ZrSn2S3Se3 (space group P3m1); rMS-RPBEl; calculated band gap 0.7 eV
LiYAuTl (space group No. 216); MS2; calculated band gap 0.0 eV
IrCo$_{7}$ (space group No. 225); HSE06 hybrid DFT; calculated band gap 0.0 eV
ordered Mg$_{0.5}$Zn$_{0.5}$O (space group No. 160); HSE06 hybrid DFT; calculated band gap 3.2 eV; vs expt.: Mg0.5Zn0.5O (alloy): band gap = 4.5 eV (film)
K2PbO3 (space group Cmc21); GGA-PBEsol; calculated band gap 1.4 eV
hexagonal lanthana (space group No. 164), -1.5% uniaxial strain along [11-20]; optB88-vdW; calculated band gap 3.8 eV; vs expt.: unstrained La2O3 (P-3m1): band gap = 5.4 eV
SrCuSn$_{2}$Si (space group No. 107); HSE12s; calculated band gap 0.0 eV
ZrTa$_{2}$Rh$_{9}$ (space group No. 164), +1% uniaxial strain along [11-20]; HSE06 hybrid DFT; calculated band gap 0.0 eV
ordered Sc$_{0.75}$Al$_{0.25}$N (space group No. 221), at 5 GPa; PBE0; calculated band gap 2.1 eV
LiTlI$_{2}$ (space group No. 63); DD-r²SCANH; calculated band gap 4.5 eV
W$_{2}$Mo$_{2}$Se$_{5}$Te$_{3}$ (space group No. 156); r²SCAN+rVV10; calculated band gap 0.4 eV
InB$_{4}$P$_{4}$Sb (space group No. 82), on the lattice of GaB4P4Sb; HLE17; calculated band gap 1.6 eV
NiB (space group C2/m); r2SCAN meta-GGA; calculated band gap 0.0 eV; vs expt.: NiB (Cmcm): band gap = 0 eV (metallic, no gap)
Y3S2 (space group R-3m); HSE06 hybrid DFT; calculated band gap 0.0 eV
BaCuP (space group No. 194); HSE06 hybrid DFT; calculated band gap 0.0 eV
Mg$_{3}$ZnO$_{2}$S$_{2}$ (space group No. 25); evGW@r²SCAN; calculated band gap 3.8 eV